{"compound": "zinc-blende ZnS(110), with one H2S for each top Zn, a third of them split into SH and H", "system": "Si atom (in C3H9Si; bonded to 3 C, and to S of the surface) of the adsorbed product of the step S-H* + SiMe3(NMe2) → S-SiMe3* + HNMe2, coverage 0.82 per nm²", "method": "r2SCAN ΔSCF on r2SCAN+rVV10 geometries", "remark": "its lab check passed, but had no case like this; the surface is metastable, as it has a lower form; the product may have lower forms", "Si 2p3/2 XPS binding energy referred to the vacuum level of the surface before adsorption and calibrated to a single measured peak [eV]": 105.89}
{"compound": "scission of surface-bound CCHC into surface-bound CHC and a carbon adatom on Co(0001)", "method": "optB88-vdW//rev-vdW-DF2", "remark": "the same calculation in rev-vdW-DF2 missed its lab check; the barrier may be too low, as DFT didn't follow the whole path", "barrier height from the adsorbed reactant to the transition state [eV]": 1.10}
{"compound": "the second transition state in the aqueous cleavage of the Si-O bond of Si(OSi(OH)3)F2-OSi(OH)3 (a cluster model of SiO2) by water", "system": "3 further explicit waters, in pure water, associative path; at this point: H transfer", "method": "ωB97M-V/SMD//B3LYP-D4", "Si(central)–O(leaving) Wiberg index": 0.68, "q_IAO(central Si) [e]": 1.98, "IAO atomic charge on the departing O atom [e]": -1.03}
{"compound": "MoOCl adspecies on the Si termination of tetragonal MoSi2(112)", "method": "detailed balance with unit sticking on r2SCAN+rVV10//rev-vdW-DF2", "remark": "the same calculation in rev-vdW-DF2 missed its lab check on binding energies", "log₁₀ of the desorption rate coefficient in s⁻¹ at 200 °C": -41.7, "log₁₀ of the desorption rate coefficient in s⁻¹ at 300 °C": -31.2, "log₁₀ of the desorption rate coefficient in s⁻¹ at 400 °C": -23.9}
{"compound": "C in place of one N atom 0.8 Å below the N-terminated ε-TaN(10-11) surface", "method": "rev-vdW-DF2", "remark": "this method missed its lab check on pure metals; reference state: run without spin, though it may be magnetic", "segregation energy relative to the equivalent site 4.8 Å below the surface (negative if this site is favored) [eV]": 0.32}
{"compound": "gaseous MoH2(HCOO)Cp", "method": "PBE0-D3(BJ)//ωB97X-D3(BJ)", "remark": "a ground state's spin is unsure", "E(singlet) − E(triplet) [kJ/mol]": -0.3}
{"compound": "amorphous phase of Si2N2O", "system": "reaction Si-O + HBr → Si-Br + H-O of one molecule with one Si-O bond, averaged over 3 representative bonds", "method": "r2SCAN on r2SCAN+rVV10 geometries", "remark": "the same calculation in r2SCAN+rVV10 missed its lab check on reaction energies; a learned potential made the glass; many such bonds gave no path; at some sites the attacked bond doesn't fully break", "ΔE_rxn (vs. free molecule + empty glass, negative = favourable) [eV]": 2.41}
{"compound": "one N atom replacing one O atom in amorphous In-Ga-Zn oxide (In:Ga:Zn atomic ratio 10:1:1)", "system": "O site, pre-defect bonds to In of 2.09/2.15/2.18 Å, E_F = E_C, vs. ½N2 and ½O2", "method": "HSE06 (relaxed in HSE06)", "remark": "a learned potential made the glass; not checked against measurements, and a related check on crystals missed; one site in one model", "formation energy at charge +1 [eV]": 5.13, "formation energy at charge 0 [eV]": 4.52, "formation energy at charge -1 [eV]": 4.24}
{"compound": "reaction cyclo[C(CH2CH3)CH2CH2CHCH]* → EtCpH* + H* on Ru(0001)", "system": "EtCpH: 1-ethylcyclopentadiene", "method": "r2SCAN+rVV10//rev-vdW-DF2", "remark": "the same calculation in rev-vdW-DF2 missed its lab check", "barrier height from the adsorbed reactant to the transition state [eV]": 0.43}
{"compound": "polar orthorhombic (Pca21) ZrO2 with Mg on 3.12% of the cation sites and compensating vacancies on 1.56% of the O sites", "system": "lattice-matched to the polar phase's (111) plane under -3% biaxial strain, own minimum-energy orientation, cation disorder from a single Zr31MgO63 SQS", "method": "r2SCAN+rVV10", "remark": "not checked against measurements", "ΔE relative to the polar Pca2_1 film [meV per formula unit]": 0.0}
{"compound": "diamond cubic Si", "space_group": "Fd-3m", "system": "Sn on Si's site next to interstitial Si, charge +1, spin 1/2, about Cs symmetry, nucleus: Si with 4 Si at 2.35 to 2.38 Å, 3.06 Å from the atom with the most spin, mean of 2 alike", "method": "HSE", "remark": "this charge is never the stable one; the isotropic part lacks core polarization", "isotropic hyperfine constant a(²⁹Si) [MHz]": -18.2, "axial spin-dipolar term b of the ²⁹Si A-tensor (A∥ = a_iso + 2b) [MHz]": -1.48}
{"compound": "InGaZnO4 (amorphous, low density, 4.75 g/cm³)", "system": "O atom (bonded to 2 In and 2 Zn at 1.97 to 2.34 Å), quenched, defect-free, sample ID 3", "method": "LAK on r2SCAN geometries", "remark": "such values missed their lab check; a learned potential made the glass", "C_Q(¹⁷O) [MHz]": -2.76}
{"compound": "polar orthorhombic (Pca21) HfO2 with Al on 12.5% of the cation sites and compensating vacancies on 3.12% of the O sites", "system": "coherently strained (001) film, +2% biaxial, disorder represented by one Hf28Al4O62 quasirandom cell, single ferroelectric domain, 1-axis long, 3-axis parallel to the fluorite-referenced polarization", "method": "GGA-PBEsol", "remark": "not checked against measurements; a more distorted form of the stress-free polar phase is lower", "e33 [C m⁻²]": -2.60, "e31 [C m⁻²]": -2.86, "e32 [C m⁻²]": -1.32, "e15 [C m⁻²]": -0.22, "e24 [C m⁻²]": 0.41}
{"compound": "gaseous PtF6", "system": "name: platinum hexafluoride", "method": "binary-encounter-Bethe (BEB) theory on Hartree-Fock orbitals with an ωB97M-V threshold", "remark": "not checked against measurements; its ionization threshold is unsure; Hartree-Fock's electronic state may differ from DFT's", "15 eV total electron ionisation (EI) cross-section [Å²]": 0.0132, "20 eV total electron ionisation (EI) cross-section [Å²]": 0.288, "30 eV total electron ionisation (EI) cross-section [Å²]": 2.73, "50 eV total electron ionisation (EI) cross-section [Å²]": 6.10, "70 eV total electron ionisation (EI) cross-section [Å²]": 7.74, "100 eV total electron ionisation (EI) cross-section [Å²]": 8.70}
{"compound": "free-standing 2H-WSe2 ML with Ti at one W site and an H atom adsorbed beside it", "method": "rev-vdW-DF2", "remark": "the same atoms are lower as another defect; such values missed their lab check", "(0/-) CTL above the VBM [eV]": 0.52, "(0/-) CTL below the CBM [eV]": 1.08, "(0/-1) transition level referenced to vacuum [eV]": -4.80}
{"compound": "Al2O3 (aluminum(III) oxide)", "system": "primary knock-on aluminum atom, corundum structure, PKA coordinated by 6 O, 190-atom supercell at 0 K, recoil direction [1 -0.81 -0.19 -0.49], 39° from the direction to a bonded neighbor, impact parameter 0.7 Å with the Al atom 3.1 Å ahead, single trajectory, PKA energy 56.3 eV", "method": "r2SCAN molecular dynamics", "distance between the recoiling atom and its original site 36.41 fs into the recoil [Å]": 3.07, "distance between the recoiling atom and its original site 55.72 fs into the recoil [Å]": 3.38, "distance between the recoiling atom and its original site 80.71 fs into the recoil [Å]": 3.34, "distance between the recoiling atom and its original site 121.38 fs into the recoil [Å]": 2.71, "distance between the recoiling atom and its original site 182.13 fs into the recoil [Å]": 1.61, "distance between the recoiling atom and its original site 273.12 fs into the recoil [Å]": 1.29}